Calculated properties

bare Ir(111), surface Ir atom (bonded to 9 Ir, and to Si of the adsorbate; 0.1 Å above the adsorbate-free surface's top heavy atom) beside intact adsorbed SiH3, coverage 0.98 per nm²; PBEsol ΔSCF on r2SCAN+rVV10 geometries (remark: its lab check passed, but had no case like this; at best metastable, as a reacted form is lower); core-level Ir 4f7/2 binding energy (from the Fermi level, calibrated to one measured line) 60.40 eV; core-level Ir 4f7/2 binding-energy shift (relative to the substrate's own line) -0.41 eV
O-adsorbed Pd(111) (θ = 11.4 O/nm², initially adsorbate-free surface), reaction 1/2 O2(g) → O(surface), simulation cell with a 0.79 nm² cross-section parallel to the surface; r2SCAN+rVV10 (remark: this method missed its lab check; a rebuilt layer, which a real surface needn't reach; its electronic state is in doubt; r2SCAN+rVV10's magnetism here may be an artefact); mean reaction energy (from zero up to this coverage) -0.98 eV; mean reaction energy (from 7.6 per nm² up to this coverage) -0.72 eV
amorphous In-Ga-Zn oxide (In:Ga:Zn = 1:1:2), O atom (bonded to 1 In, 1 Ga and 1 Zn; 3.91 Å from the defect) at an O vacancy with one H 4.8 Å away (charge -1; as H on metal; the missing O was bonded to 1 In and 2 Zn; the metals nearest to the vacant site are In at 1.4 Å, Zn at 2.0 Å, Zn at 2.5 Å, Zn at 3.1 Å and Zn at 3.3 Å); DFT (r2SCAN) (remark: such values missed their lab check; a learned potential made the glass; metals trap two of the electrons, and in HSE06 such forms are almost never as stable as charge +1); quadrupole coupling C_Q of ¹⁷O 5.42 MHz; field-gradient asymmetry η 0.28
Al(CH3)2Cl* dissociation to Al(CH3)2* + Cl* on the Al/Sc termination of Al3Sc(111), Cp-precovered at 3.0 nm⁻², 2.03 nm² of surface per periodic cell; RPBE//rev-vdW-DF2 (remark: the saddle has no imaginary mode on a rigid slab; the surface itself rearranges; may include a further rebuilding of the surface); energy of the transition state relative to the gas-phase reactant 0.81 eV
[Ag(C3H4N2)(OH)](aq) + C3H3N2⁻(aq) ⇌ [Ag(C3H3N2)2]⁻(aq) + H2O, ligand, in any protonation state: pyrazole; r2SCAN-D4/SMD//B3LYP-D4 with 12 explicit outer waters (remark: the same calculation in ωB97M-V/SMD missed its lab check; the method's mean absolute error on like measurements is 2.9 log units); log10 of the binding constant at 25 °C 5.3
wurtzite AlN (space group P63mc), Sb on N's site, charge -1, spin 1/2, about Cs symmetry, nucleus: Al with 4 N at 1.86 to 1.90 Å, 4.92 Å from the atom with the most spin, mean of 2 alike; r2SCAN on HSE06 geometries (remark: the sign means little, as η is near 1); quadrupole coupling eQVzz/h of ²⁷Al -2.28 MHz
surface reaction Co(CH2CHCH2)(CO)3(ads) → Co(CH2CHCH)(CO)3(ads) + H(ads) on CoSi(100) (Co/Si termination, Co precoverage 20.5 nm⁻²), 1.56 nm² of surface per periodic cell; rev-vdW-DF2 (remark: DFT didn't follow the whole path); C-H distance in the transition state (breaking bond) 1.73 Å; magnitude of the transition state's imaginary frequency (rigid slab) 777 cm-1; net Bader charge on the adsorbate in the transition state -1.71 e; zero-point correction to the forward barrier -0.14 eV
amorphous HfO2 with 2 F substituted for each O at 7.5 per nm², from the bare surface, recoil ejection of HfF from the surface, one trajectory at 0 K in a 1.19 nm² cell, HfF recoiling as a unit along the outward normal with 8.571 eV, with 6 Hf-F bonds to the surface and Hf 1.82 Å under the highest atom, departing fragment: kicked atoms with clinging ligands, less any broken away; r2SCAN molecular dynamics (remark: may be off, as the trajectory didn't conserve energy well; a learned potential made the glass); kinetic energy of the departing fragment along the normal (at 344.33 fs) 0.36 eV; kinetic energy of the departing fragment along the normal (at 425.33 fs) 0.36 eV
H/Si(110) (1 ML, on-top sites), ordered monolayer of the alkene C12H7F17 (Si-H* + R-CH=CH2 → Si-CH2CH2R*, R = 1H,1H,2H,2H-perfluorodecyl), 2-molecule cell, 3.19 molecules/nm²; optB88-vdW on rev-vdW-DF2 geometries (remark: this kind of calculation missed its lab check; such changes were mostly too negative); change in work function on coating (the step in the vacuum level, with no band bending) 0.61 eV
alpha-Al2O3 (space group R-3c), Os_{Al} center, charge +3, spin 1, about C1 symmetry, nucleus: O with 1 Os at 1.94 Å and 3 Al at 1.94 to 2.15 Å, 1.94 Å from the atom with the most spin; DD-PBE0 on HSE06 geometries; isotropic ¹⁷O hyperfine coupling a -3.22 MHz; axial ¹⁷O hyperfine coupling b (A∥ = a + 2b) -5.32 MHz; quadrupole coupling eQVzz/h of ¹⁷O 3.77 MHz; net spin on the atom (in its Voronoi cell) 0.063 electrons
freestanding anatase (I41/amd) TiO2 (110) slab with 12 cation layers, adsorbate density 3 H2O/25 Å² on each face; r2SCAN+rVV10 (remark: not checked against measurements; some molecules are loosely bound and turn easily; sensitive to the arrangement of H); mean Bader charge of H2O bound to no cations (at the face with the lower vacuum level) 0.01 e; mean bond length of H2O bound to 1 cation (at the face with the lower vacuum level) 2.12 Å; mean Bader charge of H2O bound to 1 cation (at the face with the lower vacuum level) 0.02 e
MeCp-covered Rh(100), 1.16 nm² of surface per periodic cell; rev-vdW-DF2; work function (3.4 per nm²) 3.64 eV; mean Bader charge per adsorbate (3.4 per nm²) -0.34 e